amorphous Ga2O3, Ga atom (bonded to 4 O at 1.82 to 1.89 Å) (the 3rd highest in coupling of 4 such), defect-free, quenched sample 8 by HSE06 on r2SCAN geometries (remark: such values missed their lab check; a learned potential made the glass; the sign means little, as η is near 1) -> nuclear quadrupole coupling constant C_Q of ⁷¹Ga 12.1 MHz
4H-SiC, complex of a substitutional chlorine impurity at the carbon site and a substitutional titanium impurity at the silicon site, 4H polytype, charge +1, spin 1, on the quasi-cubic site of C and the quasi-cubic site of Si, about Cs symmetry, nucleus: Si with 3 C at 1.83 to 1.84 Å and 2 Si at 2.61 to 2.62 Å, 4.14 Å from the atom with the most spin by r2SCAN on HSE06 geometries (remark: the ground state is unsure) -> N↑ − N↓ in the atom's Voronoi cell 0.362 electrons
bare Si0.5Ge0.5(100) slab with surface dimers buckled in a p(2 × 2) pattern, surface Ge atom (bonded to 2 Si and Ge, and to Cl of the adsorbate; 0.5 Å below the adsorbate-free surface's top heavy atom) beside reacted ClF3 (split into Cl (on Ge) and 3 × F (on Si)), surface concentration Γ = 0.82 nm⁻² by r2SCAN on r2SCAN+rVV10 geometries (remark: one random arrangement of the alloy; other products may be lower) -> ground-state partial charge on Ge from Bader analysis 0.29 e, Bader charge on Ge in the core-hole state, including the charge of the hole -0.15 e
Mo in Im-3m, Os migration by the vacancy mechanism, on Mo's site, paired with a vacancy of Mo by r²SCAN (remark: not checked against measurements) -> E_m (3D) 1.43 eV, highest saddle-point energy for solute jumps, relative to the most stable solute–vacancy pair 1.43 eV, solute–vacancy binding energy (positive = attractive) 0.42 eV
hexagonal GaN, complex of a substitutional arsenic impurity at the nitrogen site and a nitrogen vacancy defect, N↑ − N↓ equivalent to 0 μB at q = +3 and 1 μB at q = +2, higher-lying local minimum at q = +2 by HSE06 + one-dimensional multiphonon theory (remark: one charge is never the lowest (negative U); the repulsion is overstated; such values missed their lab check badly, and real capture can be far faster) -> direct nonradiative multiphonon hole capture cross section at room temperature, initial charge state +2 1.1e-19 cm², direct nonradiative multiphonon hole capture cross section at T = 150 K, initial charge state +2 5.1e-21 cm², direct nonradiative multiphonon hole capture cross section at T = 450 K, initial charge state +2 4.1e-19 cm², nonradiative hole capture coefficient at room temperature, direct multiphonon emission, for a centre initially in charge state +2 1.1e-12 cm³/s, E_a(σ_p) near 300 K, q = +2 before capture 0.10 eV
F on S's site in free-standing monolayer WS2 (2H) under 2% biaxial compression by rev-vdW-DF2 (remark: such values missed their lab check) -> (0/+) donor level above the valence band 0.94 eV, (0/+) donor level below the conduction band 0.93 eV, vacuum-aligned ε(+1/0) -4.90 eV, (-/0) acceptor level above the valence band 1.65 eV, (-/0) acceptor level below the conduction band 0.23 eV, vacuum-aligned ε(0/-1) -4.20 eV
Ru(10-10) with 1.1 F/nm² on the terrace, etch step *RuO3 + *F → RuO3F(g) (the Ru is an adatom, and takes F from the terrace), 0.92 nm² surface cell by r2SCAN+rVV10 (remark: r2SCAN+rVV10's magnetism here may be an artefact) -> zero-point energy correction to the activation barrier, measured from the initial state of the path -0.01 eV
zinc-blende GaSb, antimony vacancy defect, N↑ − N↓ equivalent to 0 μB at q = +1 and 1 μB at q = 0 by HSE (remark: one charge is never the lowest (negative U); such energies were too low in their lab check) -> vertical photoionisation energy for electron release from charge state 0 0.68 eV, E_em^vert (h⁺ capture, initial q = 0) 0.08 eV